Computed values

FeCoB2 (space group Pmc21) | PBEsol | bulk modulus B0 323 GPa
orthorhombic Ag3Sn | r²SCAN | bulk modulus B0 90 GPa
Ca3InO4 (space group Pm-3m) | PBEsol | bulk modulus B0 117 GPa
CaAlN (space group P4/nmm) | r²SCAN | bulk modulus B0 88 GPa
FeZr2(PO4)3 (space group R-3c) | r2SCAN+U | bulk modulus B0 107 GPa
WRu (space group P4/mmm) | r²SCAN | bulk modulus B0 326 GPa
TlCu2Se2 (space group I4/mmm) | r²SCAN | bulk modulus B0 42 GPa
Cd4Si2O7F2 (space group P21/c) | r²SCAN | bulk modulus B0 108 GPa
NbMoN2 (space group P-6m2) | r²SCAN | bulk modulus B0 349 GPa
CsTlBr3 (space group Fm-3m) | r2SCAN+rVV10 | bulk modulus B0 20 GPa
CaSc2Se4 (space group P2/m) | r2SCAN+rVV10 | bulk modulus B0 52 GPa
CdAl2SiN4 (space group Cmc21) | r2SCAN+rVV10 | bulk modulus B0 200 GPa
Pd2AuZn (space group P4/mmm) | r²SCAN | bulk modulus B0 161 GPa
Ag2Cr3Hf4Si3O24 (space group R32) | r²SCAN | bulk modulus B0 91 GPa
K2Sc2Se3 (space group R-3m) | r²SCAN | bulk modulus B0 27 GPa
RbTaO3 (space group Fd-3m) | r²SCAN | bulk modulus B0 144 GPa